{"formula": "ZrTi2N3", "sg": "C2/m", "case": "(100) surface, 19.6 Å film", "xc": "LDA", "work function [eV]": 2.97}
{"formula": "(010)-oriented ordered Sn₀.₄Ge₀.₆Se₀.₂Te₀.₈ surface", "sg": "Cm", "case": "6.3 Å thick", "xc": "PBEsol", "remark": "doubtful: the k-mesh, or the interpolation on it, may be too coarse", "ionization potential [eV]": 4.60}
{"formula": "MgHgZnTe₃", "sg": "P3m1", "case": "neutral magnesium-on-zinc antisite defect, 24-atom supercell, referenced to the pure elements", "xc": "PBEsol", "formation energy [eV]": -0.92}
{"formula": "SnSi3", "sg": "C2/m", "xc": "r²SCAN", "shortest distance between two atoms other than H [Å]": 2.350}
{"formula": "ordered NiGe₀.₅Si₀.₅", "sg": "Pmm2", "xc": "PBEsol", "lattice constant a [Å]": 3.157, "lattice constant b [Å]": 3.225, "lattice constant c [Å]": 4.756, "density [g/cm³]": 7.482, "mean distance to the nearest neighbour [Å]": 2.343, "shortest distance between two atoms [Å]": 2.313}
{"formula": "(010)-oriented Nb₂WCN₂ surface", "sg": "Amm2", "case": "17.7 Å thick", "xc": "PET-OMat-S (machine-learned potential)", "surface energy [J/m²]": 2.78}
{"formula": "GeLuScTiO₆", "sg": "R3", "case": "zirconium substituting for lutetium, 1/4 substitution", "xc": "PBEsol", "net spin moment of the cell [μB]": 1, "largest spin moment on one atom [μB]": 0.210}
{"formula": "ReSTe", "sg": "F-43m", "case": "(001) surface, 15.1 Å film", "xc": "r²SCAN", "remark": "doubtful: it includes the strain energy of another functional's geometry", "surface energy [J/m²]": 0.55}
{"formula": "MoW₂O₉", "sg": "P3̄m1", "xc": "r²SCAN", "remark": "doubtful: the cell and its end members may not have kept one structure", "energy of mixing from WO3 and MoO3 in the Pm-3m structure [meV/atom]": 1.417}
{"formula": "(112̄0)-oriented ordered Ga₀.₅Al₀.₅P surface", "sg": "P3m1", "case": "5.8 Å thick", "xc": "LDA", "ionization potential [eV]": 5.72}
{"formula": "TiPtNiAl3", "sg": "Amm2", "case": "(010) surface, 5.8 Å film", "xc": "WC", "work function [eV]": 4.27}
{"formula": "TaSn₂S₅Se", "sg": "P3m1", "xc": "PBE", "density of states within about 0.4 eV of the Fermi level [states/eV per atom]": 0.223}
{"formula": "spinel CdCr2Se4", "sg": "Fd-3m", "case": "neutral Cr vacancy, 28-atom cell", "xc": "LDA", "net spin moment of the cell [μB]": 18.02, "largest spin moment on one atom [μB]": 2.768}
{"formula": "Co3Ir6Ag2Cu", "sg": "Pm", "xc": "PBEsol", "formation energy [eV per atom]": 0.20}
{"formula": "(010)-oriented Ta₂NbP₃ surface", "sg": "Amm2", "case": "8.2 Å thick", "xc": "r²SCAN", "theoretical band gap [eV]": 0.00}
{"formula": "(112̄0)-oriented 2H-germanium surface", "case": "H-terminated 4.0 Å slab", "xc": "HSEsol", "theoretical band gap [eV]": 3.45}
{"formula": "L12 VPt₃", "case": "tungsten substituting for vanadium, 1/8 substitution", "xc": "r²SCAN", "density of states within about 0.4 eV of the Fermi level [states/eV per atom]": 0.794, "spin polarisation near the Fermi level [%]": 60.83, "net spin moment of the cell [μB]": 11.21, "largest spin moment on one atom [μB]": 1.810}
{"formula": "ordered Hf₀.₅Ti₀.₅C", "sg": "P4/mmm", "xc": "r²SCAN", "density of states within about 0.4 eV of the Fermi level [states/eV per atom]": 0.132}
{"formula": "ordered Al₀.₂₅Ga₀.₇₅N", "sg": "P3m1", "case": "neutral missing aluminum atom, cell size N_atoms = 32", "xc": "PBE", "net spin moment of the cell [μB]": 3.002, "largest spin moment on one atom [μB]": 0.499}
{"formula": "bcc cobalt", "xc": "PBE", "net magnetic moment [μB per atom]": 1.74, "measured": "saturation moment per atom 1.41 μB (bcc)"}
{"formula": "TiMo3CN3", "sg": "P3m1", "case": "F substituting for C (next to 3 Mo and 3 Ti), 25% F", "xc": "r²SCAN", "density of states within about 0.4 eV of the Fermi level [states/eV per atom]": 0.452}
{"formula": "(010)-oriented Au₃Ag surface", "sg": "C2/m", "case": "8.6 Å thick", "xc": "PBEsol", "work function [eV]": 4.89}
{"formula": "(010)-oriented ordered Ag₂Se₀.₅Te₀.₅ surface", "sg": "Pc", "case": "8.7 Å thick", "xc": "HSE06@PBE", "electron affinity [eV]": 4.23}
{"formula": "rhombohedral bismuth telluride", "case": "nanosheet, 2-layer stack", "xc": "r²SCAN+D3(BJ)", "mean electron effective mass [electron masses]": 0.10}